Computed values

Ca₃B₂C₄N₄ (space group C2/m)
functional: r²SCAN+rVV10
formation energy: -0.45 eV per atom

BaMgH4 (space group Cmcm)
functional: HSE06
computed least direct gap: 3.56 eV

TiNbCCl2 (space group P3m1), wavelength: 633, thickness: 10
functional: r²SCAN
least plasma energy over polarisations: 0.27 eV
reflectance at 633 nm: 36 %
plasmonic quality −ε1/ε2 at 633 nm: 0.00
lightness L*: 64
redness a*: 5
yellowness b*: 5

Ni3CdInS2 (space group R-3m)
functional: r²SCAN
volume: 16.1 Å³ per atom